Computed values

We ran DFT (r2SCAN) on TiGeO4 in P21 (periodic 2/2 multilayer) and found that its mean separation ⟨d⟩ between germanium and its 4 closest neighbors is 1.746 Å and its mean separation ⟨d⟩ between titanium and its 4 closest neighbors is 1.811 Å.

We ran DFT (r2SCAN) on ordered LaZr0.5Ti0.5Si0.5Ge0.5 in P2221 (periodic 1/1 multilayer) and found that its mean separation ⟨d⟩ between germanium and its 4 closest neighbors is 2.808 Å.